{"compound": "orthorhombic TaBiV2O10", "space_group": "Amm2", "method": "r2SCAN", "density [g cm⁻³]": 4.898, "avg. NN distance rNN [Å]": 1.789, "a [Å]": 6.960, "lattice constant b [Å]": 6.954, "c-axis lattice parameter [Å]": 9.131, "average nearest-neighbor distance at the 5-coordinate Bi site [Å]": 2.052}